rev-vdW-DF2//r2SCAN+rVV10 gives the ligand transfer F* + SiHCl(CH3)2 → H* + SiFCl(CH3)2, which hands H to a top Si atom (originally bonded to 3 O and 1 F) on α-cristobalite SiO2(101) with 4.9 F per nm² (1.63 nm² cell) (remark: r2SCAN+rVV10 missed its lab check on barriers) an Ea from the adsorbed state of 1.68 eV, a saddle-point energy relative to the separated reactants of 1.35 eV, an energy barrier of the back reaction from the adsorbed products of 1.76 eV and an Ea,overall (largest rise from any state to a later one, incl. desorption) of 1.68 eV.
HSE06-D3(BJ)//r2SCAN+rVV10 predicts that the reaction Ga(CH3)3(g) → Ga(CH3)2* + CH3* (dissociative adsorption) at two atoms of one trimer (bare As and bare As) on clean InAs(111)B(2×2) slab (1.92 nm² cell) (remark: r2SCAN+rVV10 missed its lab check on barriers) has an Ea from the adsorbed state of 1.59 eV, a ΔETS with reactants at infinite separation as reference of 0.79 eV and an overall reaction barrier, maximum energy rise from any state to a subsequent state of 1.59 eV.